Q: What does DFT-r2SCAN give for the Fe2CoAl4 (0 0 1) surface (space group C2/m) (remark: on (001), with the saddle 0.38 eV below the gas)?
A: The kinetic barrier to dissociative adsorption of NH3 gas with the r2SCAN meta-GGA is 0.00 eV.

Q: What does DFT-r2SCAN give for CaZnF4 (space group I4_1/a)?
A: The B_0 is 78 GPa.

Q: What does r2SCAN+rVV10 give for Sr2CdAs2 (space group Cmc2_1)?
A: The B_0 is 45 GPa.

Q: What does DFT-HSE06 give for Ga2GeTe (space group I-42d)?
A: The hole Fermi surface complexity factor (HSE06) is 0.9, the HSE06 hole effective mass along the lightest direction is 0.29 m_0, the HSE06-calculated hole mass m_h along the highest-mass direction is 0.37 m_0, the smallest HSE06 direct gap between the top two valence bands near the band edge is 0.07 eV, the assured hole complexity factor calculated with the HSE06 hybrid functional is 0.9 and the assured HSE06 hole DOS effective mass is 0.28 m_0.

Q: What does DFT-r2SCAN give for WRu2Zn (space group Fm-3m)?
A: The shear modulus G is 128 GPa and the Young modulus is 334 GPa.

Q: What does DFT-HSE06 give for Na3Zn2SbO6 (space group C2/m)?
A: The theoretical energy band gap is 3.99 eV.

Task: estimate the r2SCAN+D4 result for SbSiTe3 (space group R-3).
Answer: shear modulus G 13 GPa and Young modulus 33 GPa

Task: estimate the r2SCAN+U result for orthorhombic CaVO3 (element: O, face: (0 1 0)).
Answer: surface V_O formation energy 4.39 eV

Task: estimate the the study of adsorption in BEEF-vdW (on RPBE's structures) result for the (110) surface of MgAg8Cd3In4 (space group Pm-3m).
Answer: BEEF-vdW uncertainty in the adsorption energy of COOH 0.27 eV, BEEF-vdW ensemble standard deviation of E_ads(COOH) − E_ads(HCOO) 0.19 eV and BEEF-vdW uncertainty in the adsorption energy of HCOO 0.31 eV

Q: What does DFT-r2SCAN give for Sr8Mn3N8 (space group C2/m)?
A: The net magnetization is 0.05 Bohr magnetons per atom.

Task: estimate the r2SCAN+U result for LuFe7(PO4)8 (space group P1).
Answer: average volume per atom 15.8 Å³/atom

Task: estimate the DFT-HSE06 result for Sr2Ac2O5 (space group Cmce).
Answer: theoretical energy band gap 4.98 eV

Q: What does DFT-r2SCAN give for Sc3Se2S (space group Immm)?
A: The crystallographic density D_x is 4.60 g/cc, the decomposition energy (negative if stable) is 47 meV atom⁻¹, the cohesive energy is 5.26 eV per atom and the density of states at the Fermi level is 0.50 per eV per atom.

Task: estimate the DFT-PBEsol result for MgZnGe (space group P4/nmm).
Answer: net magnetization 0.00 Bohr magnetons per atom

Q: What does DFT-HSE06 give for In4SnS4 (space group Pa-3)?
A: The average volume per atom is 27.7 Å³/atom.

Q: What does DFT-PBEsol give for a dilute Os solute in YZrN2 (space group R-3m)?
A: The E_sol(Os) is 2.90 eV, the ΔH_sol(Os) at saturation is 2.90 eV and the Os impurity relaxation volume Ω_rel is -5.7 Å3.

Task: estimate the r2SCAN+U result for Mn17Fe13O40 (space group P-1).
Answer: B_0 168 GPa

Task: estimate the DFT-r2SCAN result for RuGe (space group Pm-3m).
Answer: average volume per atom 13.6 Å³/atom

Task: estimate the DFT-r2SCAN result for Ta2CrB2 (space group P4/mbm).
Answer: net magnetization 0.00 Bohr magnetons per atom

Task: estimate the HSE06, as a correction to r2SCAN+U result for the CaWO4 (0 1 0) surface (space group P2/c) (against: InP).
Answer: HSE06 ionization potential 8.16 eV and electron affinity χ calculated with HSE06 3.20 eV

Task: estimate the DFT-r2SCAN result for Hg16Cd15PtO16Se16 (space group P1).
Answer: crystallographic density D_x 8.08 g/cc, decomposition energy (negative if stable) 162 meV atom⁻¹, cohesive energy 2.38 eV per atom and density of states at the Fermi level 0.03 per eV per atom

Task: estimate the DFT-r2SCAN result for a F interstitial in YB4 (space group P4/mbm).
Answer: F–host binding energy for a single guest atom 2.39 eV, partial atomic volume of a single added F atom 7.5 Å3 and Δμ_tot of the cell upon incorporation of a single F atom 0.00 Bohr magnetons

Task: estimate the the study of adsorption in HSE06+D4 (starting from r2SCAN+rVV10's structures) result for the Cs2GeTe4 (1 0 1) surface (space group Pnma) (remark: at this coverage).
Answer: H adsorption energy (HSE06+D4) 0.56 eV

Task: estimate the DFT-r2SCAN result for Mn3Al4 (space group I4/mmm) (no spin).
Answer: crystallographic density D_x 5.21 g/cc, cohesive energy 3.47 eV per atom and density of states at the Fermi level 1.014 per eV per atom

Q: What does r2SCAN+rVV10 give for ordered Mg0.6Hg0.4S (space group I-4m2)?
A: The E_f is -1.06 eV per atom.

Task: estimate the r2SCAN+rVV10 result for CdHCl3 (space group P2_1/m).
Answer: net magnetization 0.00 Bohr magnetons per atom

Task: estimate the r2SCAN+rVV10 result for the Ba3ZnON2 (1 1 0) surface (space group P4/mmm).
Answer: surface energy 0.51 J m-2

Task: estimate the DFT-r2SCAN result for Cu2SeCl (space group I-42d).
Answer: average volume per atom 20.1 Å³/atom

Task: estimate the DFT-r2SCAN result for MgZnSn (space group F-43m).
Answer: theoretical energy band gap 0.00 eV

Q: What does DFT-r2SCAN give for MgRuB (space group Fddd)?
A: The average volume per atom is 13.0 Å³/atom.

Q: What does DFT-r2SCAN give for Ag2CuSbS4 (space group I-42m)?
A: The crystallographic density D_x is 4.91 g/cc, the decomposition energy (negative if stable) is 33 meV atom⁻¹, the cohesive energy is 3.20 eV per atom and the density of states at the Fermi level is 0.00 per eV per atom.

Q: What does DFT-r2SCAN give for Cu2ZnGeTeS3 (space group P1)?
A: The net magnetization is 0.00 Bohr magnetons per atom.